First-principles data

Crystal; Case; Theory; Remark; Energy of the heaped or upright form less the flat-lying form [eV]
4-atom magnesium nucleus on clean TiN(111) (Ti-terminated); unreacted with the surface; r2SCAN+rVV10; "this method missed its lab check; the slab's magnetism may be an artefact"; 1.41
Sb_4 on the α-cristobalite SiO2(101) surface, surface F concentration 4.9 nm⁻²; unreacted with the surface; rev-vdW-DF2; "the same calculation in r2SCAN+rVV10 missed its lab check; the flat form isn't level"; -1.75